First-principles data

DFT-r2SCAN run on Zn5Pt5Sr2 (Pmmm, no. 47) finished: spectral width of the hyperbolic regime = 0.00 eV, average interband ε₂ between 800 and 2500 nm = 37
r2SCAN+rVV10 run on YSbTe (Pnma, no. 62) finished: ratio of bulk to shear moduli (K/G) = 1.57, longitudinal elastic wave velocity (vl) = 4.24 km/s, S-wave velocity VS = 2.49 km/s, average speed of sound = 2.76 km/s, θD = 270 K, minimum phonon thermal conductivity = 0.55 W/m-K
DFT-r2SCAN run on SnZnRhCo (F-43m, no. 216) finished: plasma energy ħω_p = 4.80 eV, r.m.s. Fermi speed = 6.71 ×10⁵ m/s, product of resistivity and mean free path = 14.8 ×10⁻¹⁶ Ω m²
DFT-HSE06 run on CaCuBi (F-43m) finished: calculated smallest direct gap = 0.16 eV, calculated band-gap energy (incl. SOC) = 0.00 eV
DFT-r2SCAN run on Zr3La4O12 (P1, no. 1) finished: electron DOS effective mass = 2.8 m₀, effective conduction band density of states (300 K) = 1.2e+20 per cm³, gap to the next-higher conduction band = 0.25 eV, effective mass (holes) = 8.4 m₀, valence-band density-of-states effective mass = 11 m₀, NV (300 K) = 9.5e+20 per cm³
r2SCAN+rVV10 run on CaSr5S6 (C2/m, no. 12) finished: elastic tensor component C11 = 102 GPa, elastic tensor component C12 = 27.9 GPa, elastic tensor component C13 = 36.6 GPa, elastic tensor component C22 = 102 GPa, elastic tensor component C23 = 36.5 GPa, elastic tensor component C33 = 93.5 GPa
DFT-HSE06 run on Ca3PBr3 (I4_132, no. 214) finished: calculated E_gap = 2.88 eV
DFT-r2SCAN run on GaRh5Ca2B2 (P4/mbm, no. 127) finished: absolute value of the nuclear quadrupole coupling constant of gallium = 22.7 MHz, maximum gallium nuclear quadrupole resonance (NQR) frequency = 11.4 MHz, principal component of the electric field gradient at the boron site = -0.20 ×10²¹ V/m², EFG asymmetry parameter η at the B site = 0.82, absolute value of the nuclear quadrupole coupling constant of boron = 0.193 MHz, maximum boron nuclear quadrupole resonance (NQR) frequency = 0.107 MHz
r2SCAN + spin-orbit coupling run on NH4N5 (Pcca) finished: valence-band spin splitting = 0.00 meV, spin-splitting coefficient αVB = 0.00 eV Å, spin-orbit-induced spin splitting in the conduction band = 0.00 meV, CB spin-splitting coefficient α = 0.00 eV Å
DFT-r2SCAN run on D019 Co3Nb finished: volume dependence of the magnetic moment, ∂ln m/∂ln V = 3.20, bulk modulus = 192 GPa
DFT-r2SCAN run on CsPO3 (Pnma, no. 62) finished: average Bader volume of Cs = 38.2 Å3, average Bader volume of P = 3.0 Å3, average Bader volume of O = 18.3 Å3
DFT-r2SCAN run on Y3CBiN (P-3m1, no. 164) finished: Fermi-level density of states g(EF) in the presence of SOC = 0.27 per eV per atom